DFT results

HSE06 run on H_i near the SiO₂/Si-strained Si₀.₇₅Ge₀.₂₅(001) interface, 3.9 Å from interface 2 inside Si₀.₇₅Ge₀.₂₅, charge-dependent bonding: 2 Si at +1, 1 Si at -1 (remark: one site in one model; a metastable level; this method missed its lab check) finished: trap energy E_T − E_V for the 0/-1 transition, with respect to the a-SiO₂ valence band = 4.78 eV, E_c − E(0/-1), amorphous SiO₂ = 2.69 eV
HSE06 run on interstitially incorporated C close to where the SiO₂ film meets the 4H-SiC(11̄00) substrate, at a depth of 5.7 Å in amorphous SiO₂ from interface 1, first shell of 1 O + 1 Si for defect charge +2 and 1 O + 2 Si for -2 (remark: one site in one model; a metastable level; includes a wider rearrangement of the stack; this method missed its lab check) finished: trap energy E_T − E_V for the +1/0 transition, with respect to the a-SiO₂ valence band = 2.69 eV, E_c − E(+1/0), amorphous SiO₂ = 4.78 eV
HSE06 run on N vacancy near the interface of SiO₂ on Si₃N₄, at a depth of 3.1 Å in amorphous Si₃N₄ from interface 1, 3-fold coordinated by Si (remark: one site in one model; this method missed its lab check) finished: trap energy E_T − E_V for the 0/-1 transition, with respect to the a-SiO₂ valence band = 5.04 eV, E_c − E(0/-1), amorphous SiO₂ = 2.43 eV
HSE06 run on V_O near the SiO₂/Si(001) interface, model 2, at a depth of 2.5 Å in amorphous SiO₂ from interface 1, 2-fold coordinated by Si (remark: one site in one model; one charge is only metastable; this method missed its lab check) finished: trap energy E_T − E_V for the +2/0 transition, with respect to the a-SiO₂ valence band = 2.51 eV, E_c − E(+2/0), amorphous SiO₂ = 4.96 eV, trap energy E_T − E_V for the +1/0 transition, referenced to the Si valence band = -2.08 eV, distance of the (+1/0) trap level below E_C of Si = 3.21 eV, trap energy E_T − E_V for the +1/0 transition, with respect to the a-SiO₂ valence band = 1.69 eV, E_c − E(+1/0), amorphous SiO₂ = 5.79 eV
HSE06 run on interstitial H near the interface of orthorhombic Hf0.5Zr0.5O2(100) on amorphous SiO2, 2.8 Å into the amorphous SiO2 from interface 2, bonded to 1 O at charge +1, bonded to 1 Si + 1 Zr at charge -1 (remark: one site in one model; a metastable level; its depth differs with its charge; this method missed its lab check) finished: trap energy E_T − E_V for the 0/-1 transition, with respect to the a-SiO₂ valence band = 2.86 eV, E_c − E(0/-1), amorphous SiO₂ = 4.61 eV
HSE06 run on oxygen interstitial close to the amorphous SiO₂/amorphous InGaZnO₄ interface, 1.1 Å inside a-InGaZnO₄ from interface 2, coordinated by 3 In (q = +2) or by 1 Ga and 2 Zn (q = -2) (remark: one site in one model; the glass itself may hold the carrier; the defect moves or rebonds away from this site; not converged with the cell's size; this method missed its lab check) finished: trap energy E_T − E_V for the 0/-2 transition, with respect to the a-SiO₂ valence band = 3.06 eV, E_c − E(0/-2), amorphous SiO₂ = 4.41 eV
HSE06 run on interstitial H near the interface of monoclinic HfO2(001) on amorphous SiO2, 1.5 Å into the amorphous SiO2 from interface 1, bonded to 1 O at charge +1, bonded to 1 Hf + 1 Si at charge -1 (remark: one site in one model; a metastable level; the H stays a proton, with its electrons on the stack's own atoms; this method missed its lab check) finished: trap energy E_T − E_V for the 0/-1 transition, with respect to the a-SiO₂ valence band = 3.37 eV, E_c − E(0/-1), amorphous SiO₂ = 4.10 eV
HSE06 run on an O vacancy near the interface of monoclinic ZrO2(001) on amorphous SiO2, 4.9 Å into the amorphous SiO2 from interface 1, at a site bonded to 2 Si (remark: one site in one model; a metastable level; this method missed its lab check) finished: trap energy E_T − E_V for the +1/0 transition, with respect to the a-SiO₂ valence band = 1.80 eV, E_c − E(+1/0), amorphous SiO₂ = 5.67 eV
HSE06 run on O vacancy near the interface of SiO₂ on Si-strained Si₀.₅Ge₀.₅(001), at a depth of 2.1 Å in amorphous SiO₂ from interface 2, 2-fold coordinated by Si (remark: one site in one model; one charge is only metastable; the defect moves or rebonds away from this site; this method missed its lab check) finished: trap energy E_T − E_V for the +2/0 transition, with respect to the a-SiO₂ valence band = 3.41 eV, E_c − E(+2/0), amorphous SiO₂ = 4.07 eV, Fermi level position above the Si₀.₅Ge₀.₅ VBM where the stable charge state changes between +1 and 0 = -1.58 eV, depth of the (+1/0) level below the Si₀.₅Ge₀.₅ conduction band minimum = 2.32 eV, trap energy E_T − E_V for the +1/0 transition, with respect to the a-SiO₂ valence band = 2.96 eV, E_c − E(+1/0), amorphous SiO₂ = 4.51 eV